First-principles data

Formula; System; Theory; Remark; Binding energy Eb of the hafnium 4f7/2 level with respect to the vacuum level of the surface without adsorbates (calibrated to one measured line) [eV]
(-111)-oriented monoclinic HfO2 after surface hydroxylation (2.3 × 10¹⁴ terminal and 2.3 × 10¹⁴ bridging OH groups/cm²); "surface Hf atom (bonded to 6 O, and to N of the adsorbate; 1.8 Å below the adsorbate-free surface's top heavy atom) beside intact adsorbed NH3, θ = 0.76 nm⁻²"; r2SCAN ΔSCF on r2SCAN+rVV10 geometries; "its lab check passed, but had no case like this; its calibration, in a metal, may not carry over; less sure for a transition metal in a compound"; 21.45